Simulation summary

With PBE0-D3(BJ)//ωB97X-D3(BJ), we obtain for the unimolecular gas-phase decomposition of Ru(CO)(N<sub>2</sub>) to Ru(N<sub>2</sub>) + CO (remark: not checked against measurements) a bond dissociation energy at 0 K of 2.39 eV.

With HSE, we obtain for w-ZnO:Be with Be at 8.33% of cation sites (stress-free, one quasi-random Zn44Be4O48 cell, single domain) (remark: the same calculation in r2SCAN+rVV10 missed its lab check) a piezoelectric strain coefficient d<sub>33</sub> of 8.9 pm/V, a piezoelectric strain coefficient d<sub>31</sub> of -4.3 pm/V, a piezoelectric strain coefficient d<sub>15</sub> of -8.9 pm/V and an effective thin-film piezoelectric constant d33,f, clamped in plane, along c of 4.88 pm/V.

Calculations on the reaction AlMe3 → AlMe2* + Me* (dissociative adsorption) on bare monoclinic HfO2(-111) (1.31 nm² cell) with rev-vdW-DF2//r2SCAN+rVV10 (remark: not checked against measurements) yield an energy of adsorption of the unreacted species (exothermic taken as negative) of -2.05 eV and an E<sub>rxn</sub> of the product vs. separated reactants of -1.78 eV.

Calculations on Ta_ad on Si/Ta-terminated Ta<sub>2</sub>Si(101) (CuAl<sub>2</sub> prototype) (ideal cut, lowest-energy termination) with GGA-PBEsol (remark: not checked against measurements; its lowest form is Ta on Si's site plus Si adatom; this ideal face wouldn't be stable in equilibrium) yield an effective formation energy for the stoichiometric composition of the bulk at 300 °C, relative to that bulk of 0.26 eV.

With ωB97M-V//r2SCAN+rVV10, we obtain for triethylaluminium adsorbed on a full inhibitor layer of (dimethylamino)trimethylsilane (bound by SiMe3(NMe2) + H* → SiC3H9* + C2H7N; 2.8 per nm²), less one molecule per cell, on a-SiO<sub>2</sub> with a surface OH coverage of 4.1 per nm² (1.45 nm² cell) (remark: not checked against measurements; one patch of a glass that a learned potential made; the slab has a lower form) an energy of molecular adsorption, with negative values meaning bound of -1.15 eV.

Calculations on an O atom (bonded to 1 In, 2 Ga and 1 Zn; 2.32 Å from the defect) at interstitial H (charge -1; as H on metal; nearest metals Ga at 1.6 Å, In at 1.9 Å, Ga at 2.7 Å, Zn at 3.1 Å and Ga at 3.2 Å) in amorphous InGaZnO_x (In/Ga/Zn molar ratio 2/2/1) with r²SCAN (remark: such values missed their lab check; a learned potential made the glass; usually not the lowest form at this charge) yield a ¹⁷O quadrupolar coupling constant C_Q of -2.63 MHz and a η<sub>Q</sub> of 0.81.

With ωB97M-V//ωB97X-D3(BJ), we obtain for the gas-phase dissociative electron attachment e⁻ + GeCl2(NHMe2) → GeCl2⁻ + HNMe2 (remark: not checked against measurements) a thermochemical onset at 0 K of -0.28 eV.

With r2SCAN-D4//ωB97X-D3(BJ), we obtain for the gas-phase ion-pair formation e⁻ + SiCl3(Me-amd) → SiCl2(Me-amd)⁺ + Cl⁻ + e⁻ (Me-amd: N,N'-dimethylacetamidinato) (remark: not checked against measurements) a thermochemical onset at 0 K of 5.90 eV.

With PBE0-D3(BJ)//ωB97X-D3(BJ), we obtain for the gas-phase dissociation MoOCl(NMe2) → MoCl(NMe2) + O (remark: not checked against measurements; a ground state's spin is unsure) a bond dissociation energy at 0 K of 6.31 eV.

Calculations on the Zr vacancy on Si/Zr-terminated CrB-type ZrSi(111) (ideal cut, lowest-energy termination) with r2SCAN + transition-state theory with r2SCAN vibrations (remark: this method missed its lab check on pure metals' adatoms; the path runs obliquely to this direction) yield a log10 of the defect diffusivity along [1-10] in cm²/s at 300 °C of -26.3, a log10 of the surface diffusion coefficient for mass transport times layer thickness, δD_s in cm³/s, at 100 °C along [1-10] for the stoichiometric crystal of -63.3, a log10 of the surface diffusion coefficient for mass transport times layer thickness, δD_s in cm³/s, at 300 °C along [1-10] for the stoichiometric crystal of -45.0 and a log10 of the surface diffusion coefficient for mass transport times layer thickness, δD_s in cm³/s, at 400 °C along [1-10] for the stoichiometric crystal of -39.9.

With r2SCAN+rVV10, we obtain for an inhibitor layer of 1-hexyne (bound by BuCCH → C6H9* + ½ H2) on bare TiN(100) surface (1.78 nm² cell, 0.6 molecules per nm²) (remark: its electronic state is in doubt) a work function Φ of 2.96 eV.

Calculations on acidic Al–O hydrolysis (cluster: Al(OH)<sub>2</sub>(H<sub>2</sub>O)-OAl(OH)<sub>2</sub>(H<sub>2</sub>O), model for: Al<sub>2</sub>O<sub>3</sub>, etchant: aq. H<sub>3</sub>O⁺) (3 further explicit waters, etchant at 1 mol/L, hydrolysis) with LC-ωPBE-D3(BJ)/SMD//B3LYP-D4 (remark: this method missed its lab check; includes the metal's uptake of water; the metal may hold too few waters; forms with a further bridge, which can be much lower, were left out) yield a reactant-complex free energy at 25 °C, referenced to the free reactants of -41.6 kJ/mol, a ΔG‡ (Al–O cleavage, 25 °C, vs. separated reactants) of 11.8 kJ/mol and a G(product complex) − G(separated reactants) at 25 °C of -4.2 kJ/mol.